PdPt3S4 (space group Fmmm), neutral palladium on the platinum site (site 2 of 2), supercell size: 24 atoms, reference: pure elements by r²SCAN+rVV10 (remark: doubtful: it includes the strain energy of another functional's geometry) => E_form 0.13 eV
orthorhombic manganese monophosphide, (001) face, 8.8 Å slab by SevenNet-0 (machine-learned potential) => E_surf 1.57 J m-2
MgZnSn2O6 (space group Pmc2_1) by r2SCAN (remark: doubtful: it includes the strain energy of another functional's geometry) => E_f -2.04 eV per atom
hexagonal chromium disilicide, (0001) face, 6.3 Å slab by r2SCAN => work function 4.19 eV [experiment: CrSi2 (P6222): work function = 3.7 eV]
niobium(II) oxide (space group Pm-3m), (110) face, 6.9 Å slab by PBEsol => E_surf 2.78 J m-2
HfZrN2 (space group R-3m), lead substituting for zirconium, substituted fraction x = 1/7 by PBEsol => average DOS within approximately ±0.4 eV of the Fermi level 0.290 states/eV per atom
Cd3SSeTe (space group P3m1), neutral cadmium interstitial, cell size N_atoms = 24 by PBE => largest atomic shift in the host crystal 0.159 Å
A15 trimolybdenum silicide (space group Pm-3n) by LDA => average DOS within approximately ±0.4 eV of the Fermi level 0.492 states/eV per atom
NaLiBi2O6 (space group R32) by r2SCAN (remark: doubtful: the cell and its end members may not have kept one structure) => mixing energy relative to LiBiO3 and NaBiO3 in the R-3c structure 23.52 meV atom⁻¹
MoPt2-type VPt2, (010) face, 5.7 Å slab by PBEsol => average distance from each atom to its closest neighbor 2.638 Å, film thickness (nucleus to nucleus) 3.732 Å, min. internuclear distance 2.586 Å
AgCuF4 (space group P2_1/c) by PET-MAD-S 1.6+D3(BJ) (machine-learned potential) => volume per atom 12.5 Å³/atom
GST-124 (space group R3m), sulfur substituting for tellurium (next to 3 Sb), substituted fraction x = 1/16 by r2SCAN => substitution energy E_sub -0.01 eV
TaNbC2 (space group P-6m2) by SevenNet-l3i5 (machine-learned potential) => volume per atom 11.7 Å³/atom
GeSi2 (space group P3m1), arsenic substituting for germanium (next to 3 Ge and 1 Si), substituted fraction x = 1/12 by LDA => lattice parameter a 3.862 Å, c lattice constant 19.09 Å, average nearest-neighbor distance at the 4-coordinate dopant site 2.434 Å, relative variation of the volume per atom 0.214 %
NaCu4SO3 (space group P3m1) by PBE => crystallographic density D_x 5.108 g/cm^3, average distance from each atom to its closest neighbor 2.032 Å, lattice parameter a 3.472 Å, c lattice constant 11.12 Å, mean nearest-neighbour (NN) distance of sulfur for a coordination number of 4 2.079 Å, mean nearest-neighbour (NN) distance of oxygen for a coordination number of 4 2.065 Å
cesium strontium bromide (space group Pnma), (001) face, 12.1 Å slab by PBEsol => electron affinity (EA) 2.52 eV
ZrOTe (space group P2_13) by LDA => volume per atom 17.8 Å³/atom
NbVMo2S8 (space group P-6m2), neutral Nb-on-Mo antisite, 36-atom cell, from the pure elements by rVV10 => E_form -0.54 eV
LaMn2Si2 (space group I4/mmm), arsenic substituting for silicon, substituted fraction x = 1/10 by PBE => average DOS within approximately ±0.4 eV of the Fermi level 0.668 states/eV per atom, spin polarisation in the vicinity of the Fermi level -20.76 %, total spin moment per cell 17.89 Bohr magnetons, largest atomic spin magnetic moment 1.867 Bohr magnetons
TiNbCu2 (space group P2/m), (100) surface, 4.8 Å film by PBEsol => E_surf 2.35 J m-2
SiGe (space group P3m1) by HSE06@PBE => computed width of the largest electronic gap close to E_F 0.855 eV, computed highest occupied to lowest unoccupied eigenvalue gap 0.855 eV [experiment: Si0.5Ge0.5 (alloy, amorphous): optical gap = 1.45 eV (film, hydrogenated a-Si,Ge:H, about 50 at.% Ge, glow discharge, Tauc plot)]
titanium disulphide (space group P-3m1), isolated sheet, 5 layers thick by PBE+D3(BJ) => average distance from each atom to its closest neighbor 2.412 Å, geometric thickness (center to center of the outermost atoms) 25.14 Å, mean interlayer distance 5.567 Å
Li2GaAlO4 (space group C2/m) by revPBE+D3(BJ) => computed direct band gap 5.076 eV
Mo2TeS3 (space group Cm), isolated sheet, 1-layer slab by LDA (remark: doubtful: it includes the strain energy of another functional's geometry) => E_f -0.80 eV per atom
NiPd (space group P-3m1), copper substituting for palladium (next to 3 Ni and 9 Pd), with 8.33% copper by AM05 => average DOS within approximately ±0.4 eV of the Fermi level 1.518 states/eV per atom, spin polarisation in the vicinity of the Fermi level -52.18 %, total spin moment per cell 11.08 Bohr magnetons, largest atomic spin magnetic moment 0.779 Bohr magnetons
TiCu2Al (space group P4mm), (110) face, 8.3 Å slab by r2SCAN => work function 4.33 eV
wurtzite MgSe (space group P63mc), (11-20) surface, 4.2 Å film by HSE06@PBE => electron affinity (EA) 3.00 eV
WMo (space group Cmmm) by optB86b-vdW => average DOS within approximately ±0.2 eV of the Fermi level 0.543 states/eV per atom, average v_F 7.805 10⁵ m/s
Ge3SSeTe (space group P3m1) by MACE-MPA-0 (machine-learned potential) => volume per atom 24.2 Å³/atom
WZrTe4 (space group Pmn2_1) by LDA (remark: doubtful: it includes the strain energy of another functional's geometry) => E_f -0.38 eV per atom
MoCrAl (space group I4mm), (110) surface, 6.5 Å film by PBEsol (remark: doubtful) => work function 4.89 eV
Pb2SSe (space group R-3m), (11-20) face, 8.6 Å slab by PBEsol (remark: doubtful: it includes the strain energy of another functional's geometry) => E_surf 0.45 J m-2